DFT results

dimolybdenum carbide in No. 60, fluorine in an interstitial position (F_i), another low-energy site, F with 6 Mo and 5 C neighbors, 1.87 Å from the nearest ideal Mo lattice position by RPBE on rescaled r²SCAN geometries (remark: not checked against measurements) -> E − E_ref (no ZPE, ref. = most stable site in r2SCAN, with F adjacent to 3 Mo + 1 C) 0.03 eV
AlTiN2 in No. 141, sulfur in an interstitial position (S_i), metastable kick-out configuration, S on an N site with that N pushed out, coordinated by 3 Al, 3 Ti and 3 N, N relaxed off-lattice, 0.07 Å from nearest ideal N site by RPBE on rescaled r²SCAN geometries (remark: not checked against measurements; the small cell strains the interstitial, raising its energy) -> E − E_min(r2SCAN), E_min at the site with S next to 3 Al, 3 Ti, 2 N and host N displaced off the lattice sites, without ZPE 0.10 eV